DFT results

* (111)-oriented germanium passivated with one hydrogen atom on each topmost atom, ordered monolayer of the alkene C6H12 (Ge-H* + R-CH=CH2 → Ge-CH2CH2R*, R = butyl), molecular coverage 4.81 nm⁻², 2 per periodic cell: rev-vdW-DF2 (remark: not checked against measurements) monolayer formation energy per molecule from the uncoated substrate and the vapor (negative values favorable) -1.59 eV, area-normalised energy of reaction between the uncoated substrate and the vapour (negative when exothermic) -7.7 eV/nm²
* bond scission of adsorbed CH2C(O)O that gives CHC(O)O* and H* on rhodium (100): r²SCAN+rVV10//rev-vdW-DF2 (remark: the same calculation in rev-vdW-DF2 missed its lab check) activation energy (E_a) relative to the adsorbed reactant state 0.85 eV